Simulation summary

## reaction of WHBr₄ with H₂ to form WH₂Br₃ and HBr in the gas phase
ωB97X-D3(BJ) results
W-Br distance (reacting bond in the first reactant): 2.42 Å
W-Br Mayer bond order (reacting bond in the first reactant): 1.16
Hirshfeld charge on the W in the first reactant: 0.38 e
H-H distance (reacting bond in the second reactant): 0.76 Å
H-H Mayer bond order (reacting bond in the second reactant): 1.00